{"compound": "InGaZnO4 (amorphous)", "system": "Ga atom (bonded to 4 O; 3.86 Å from the defect) at an O vacancy (charge +2; the missing O was bonded to 1 Ga and 2 Zn; nearest metals Zn at 1.9 Å, Ga at 2.1 Å, Zn at 2.6 Å, Zn at 2.8 Å and Zn at 3.3 Å)", "method": "HSE06 on r2SCAN geometries", "remark": "such values missed their lab check; a learned potential made the glass", "quadrupole coupling C_Q of ⁷¹Ga [MHz]": -25.8}
{"compound": "amorphous In-Ga-Zn oxide (In:Ga:Zn = 2:2:1)", "system": "Ga atom (bonded to 4 O at 1.85 to 1.87 Å), defect-free, quenched sample 6", "method": "r2SCAN with semicore states", "remark": "such values missed their lab check; a learned potential made the glass", "quadrupole coupling C_Q of ⁷¹Ga [MHz]": 19.0}
{"compound": "amorphous mixed oxide of indium, gallium and zinc in the atomic proportions 2:1:2", "system": "Ga atom (bonded to 4 O; 2.49 Å from the defect) at interstitial H (charge -1; as a hydroxyl; nearest metals Zn at 2.4 Å, Ga at 2.5 Å, Ga at 2.6 Å, In at 2.8 Å and Ga at 2.8 Å)", "method": "HSE06 on r2SCAN geometries", "remark": "such values missed their lab check; a learned potential made the glass; the structure isn't a minimum in HSE06; it may ionize in a larger cell; metals trap two of the electrons, and in HSE06 such forms are almost never as stable as charge +1; includes a lasting rearrangement of the glass", "quadrupole coupling C_Q of ⁷¹Ga [MHz]": -13.2}
{"compound": "amorphous mixed oxide of indium, gallium and zinc in the atomic proportions 1:3:2", "system": "Ga atom (bonded to 4 O; 2.51 Å from the defect) at interstitial H (charge -1; as a hydroxyl; nearest metals Ga at 2.4 Å, Ga at 2.5 Å, Ga at 2.5 Å, Ga at 2.7 Å and In at 3.3 Å)", "method": "DFT (r2SCAN)", "remark": "such values missed their lab check; a learned potential made the glass; it may ionize in a larger cell; metals trap two of the electrons, and in HSE06 such forms are almost never as stable as charge +1", "quadrupole coupling C_Q of ⁷¹Ga [MHz]": -32.5, "field-gradient asymmetry η": 0.44}
{"compound": "amorphous In-Ga oxide (In:Ga = 1:1)", "system": "Ga atom (bonded to 5 O; 3.58 Å from the defect) at an O vacancy holding one H (charge +1; as H on metal; the missing O was bonded to 1 In and 2 Ga; nearest metals Ga at 1.8 Å, Ga at 2.2 Å, In at 2.5 Å, Ga at 2.8 Å and In at 3.6 Å)", "method": "HSE06 on r2SCAN geometries", "remark": "such values missed their lab check; a learned potential made the glass", "quadrupole coupling C_Q of ⁷¹Ga [MHz]": 14.4}
{"compound": "amorphous mixed oxide of indium, gallium and zinc in the atomic proportions 1:4:1", "system": "Ga atom (bonded to 4 O; 2.39 Å from the defect) at interstitial H (charge -1; as a hydroxyl; nearest metals Ga at 2.4 Å, Zn at 2.5 Å, Zn at 2.5 Å, Ga at 2.8 Å and In at 3.0 Å)", "method": "LAK on r2SCAN geometries", "remark": "such values missed their lab check; a learned potential made the glass; it may ionize in a larger cell; metals trap two of the electrons, and in HSE06 such forms are almost never as stable as charge +1", "quadrupole coupling C_Q of ⁷¹Ga [MHz]": 12.2}
{"compound": "amorphous In-Ga-Zn oxide (In:Ga:Zn = 1:2:1)", "system": "Ga atom (bonded to 5 O at 1.87 to 2.02 Å), defect-free, quenched sample 4", "method": "DFT (r2SCAN)", "remark": "such values missed their lab check; a learned potential made the glass", "quadrupole coupling C_Q of ⁷¹Ga [MHz]": 11.9, "field-gradient asymmetry η": 0.66}
{"compound": "amorphous In-Ga oxide (In:Ga = 1:5)", "system": "Ga atom (bonded to 4 O at 1.84 to 1.88 Å) (the lower in coupling of 2 such), defect-free, quenched sample 1", "method": "HSE06 on r2SCAN geometries", "remark": "such values missed their lab check; a learned potential made the glass", "quadrupole coupling C_Q of ⁷¹Ga [MHz]": 13.5}
{"compound": "amorphous In-Ga-Zn oxide (In:Ga:Zn = 1:3:6)", "system": "Ga atom (bonded to 4 O at 1.83 to 1.91 Å), defect-free, quenched sample 1", "method": "LAK on r2SCAN geometries", "remark": "such values missed their lab check; a learned potential made the glass", "quadrupole coupling C_Q of ⁷¹Ga [MHz]": 21.3}
{"compound": "amorphous mixed oxide of indium, gallium and zinc in the atomic proportions 4:2:3", "system": "Ga atom (bonded to 4 O; 3.95 Å from the defect) at an O vacancy (charge +2; the missing O was bonded to 2 In and 2 Zn; nearest metals Zn at 2.3 Å, In at 2.5 Å, Zn at 2.6 Å, In at 3.1 Å and In at 3.3 Å)", "method": "HSE06 on r2SCAN geometries", "remark": "such values missed their lab check; a learned potential made the glass", "quadrupole coupling C_Q of ⁷¹Ga [MHz]": 19.2}
{"compound": "amorphous mixed oxide of indium, gallium and zinc in the atomic proportions 3:2:1", "system": "Ga atom (bonded to 5 O at 1.85 to 2.24 Å), non-defective cell, melt-quench realization 2", "method": "HSE06 on r2SCAN geometries", "remark": "such values missed their lab check; a learned potential made the glass", "quadrupole coupling C_Q of ⁷¹Ga [MHz]": -14.1}
{"compound": "amorphous In-Ga-Zn oxide (In:Ga:Zn = 1:1:2)", "system": "Ga atom (bonded to 4 O; 3.88 Å from the defect) at an O vacancy holding one H (charge +1; as H on metal; the missing O was bonded to 1 In and 2 Zn; nearest metals Zn at 1.8 Å, In at 2.0 Å, Zn at 2.8 Å, Zn at 2.9 Å and Zn at 3.0 Å)", "method": "DFT (r2SCAN)", "remark": "such values missed their lab check; a learned potential made the glass", "quadrupole coupling C_Q of ⁷¹Ga [MHz]": 22.0, "field-gradient asymmetry η": 0.41}
{"compound": "amorphous mixed oxide of indium, gallium and zinc in the atomic proportions 2:3:1", "system": "Ga atom (bonded to 5 O; 2.63 Å from the defect) at an O vacancy (charge +2; the missing O was bonded to 1 In and 2 Ga; nearest metals In at 2.1 Å, Ga at 2.3 Å, Ga at 2.5 Å, Ga at 2.6 Å and Ga at 3.5 Å)", "method": "DFT (r2SCAN)", "remark": "such values missed their lab check; a learned potential made the glass; the sign means little, as η is near 1", "quadrupole coupling C_Q of ⁷¹Ga [MHz]": 6.1, "field-gradient asymmetry η": 1}
{"compound": "amorphous Ga2O3", "system": "Ga atom (bonded to 5 O at 1.86 to 2.01 Å), defect-free, quenched sample 4", "method": "r2SCAN with semicore states", "remark": "such values missed their lab check; a learned potential made the glass; the sign means little, as η is near 1", "quadrupole coupling C_Q of ⁷¹Ga [MHz]": -3.8}
{"compound": "amorphous Ga-Zn oxide (Ga:Zn = 2:1)", "system": "Ga atom (with a share of the trapped electrons; neighbours O at 1.88, 1.90 and 1.99 Å; nearest metal Ga at 2.40 Å; 3.27 Å from the defect) at an O vacancy holding one H (charge -1; as H on metal; the missing O was bonded to 3 Ga; nearest metals Ga at 1.9 Å, Ga at 1.9 Å, Ga at 2.3 Å, Zn at 3.2 Å and Ga at 3.3 Å)", "method": "LAK on r2SCAN geometries", "remark": "such values missed their lab check; a learned potential made the glass; metals trap two of the electrons, and in HSE06 such forms are almost never as stable as charge +1", "quadrupole coupling C_Q of ⁷¹Ga [MHz]": 31.4, "field-gradient asymmetry η": 0.58}
{"compound": "amorphous Ga-Zn-O with Ga:Zn = 5:1", "system": "Ga atom (bonded to 5 O; 3.59 Å from the defect) at interstitial H (charge +1; as a hydroxyl; nearest metals Ga at 2.5 Å, Zn at 2.6 Å, Ga at 2.8 Å, Ga at 3.4 Å and Zn at 3.5 Å)", "method": "DFT (r2SCAN)", "remark": "such values missed their lab check; a learned potential made the glass; includes a lasting rearrangement of the glass; the sign means little, as η is near 1", "quadrupole coupling C_Q of ⁷¹Ga [MHz]": 19.3, "field-gradient asymmetry η": 0.95}
{"compound": "amorphous mixed oxide of indium, gallium and zinc in the atomic proportions 4:1:1", "system": "Ga atom (bonded to 6 O; 2.44 Å from the defect) at interstitial H (charge +1; as a hydroxyl; nearest metals Ga at 2.4 Å, In at 2.6 Å, In at 2.6 Å, In at 2.9 Å and Ga at 3.2 Å)", "method": "HSE06 on r2SCAN geometries", "remark": "such values missed their lab check; a learned potential made the glass", "quadrupole coupling C_Q of ⁷¹Ga [MHz]": 5.3}